Calculated properties

Calculations on a surface Pt atom (bonded to 9 Pt, and to N of the adsorbate; 0.1 Å above the adsorbate-free surface's top heavy atom; one of 2 alike) beside reacted SiH(NMe2)3 (split into C6H18N3Si (on Pt) and H (on Pt)) on bare (111)-oriented platinum surface (adsorption density 0.94 nm⁻²) with PBEsol ΔSCF on r2SCAN+rVV10 geometries (remark: its lab check passed, but had no case like this; other products may be lower) yield a BE(Pt 4f7/2) relative to the Fermi edge with single-line experimental calibration of 71.26 eV and a Pt 4f7/2 chemical shift referenced to the substrate's own Pt 4f7/2 line of 0.20 eV.